compound & space group & case & functional & remark & result \\
\hline
MnHgCl2 & C2/m & - & HSE06 hybrid DFT & doubtful: it relaxed to a cell whose proportions differ from the given one's by over 8% & S-wave velocity of the polycrystalline material 0.922 km s⁻¹; elastic Debye temperature θD 96.56 K \\
tetragonal TiMoCu & No. 129 & (100)-plane biaxial strain: -1.5% & EAM (force field) & - & strain energy 4.210 meV atom⁻¹; mean in-plane normal stress in the tension-positive convention -2.967 GPa \\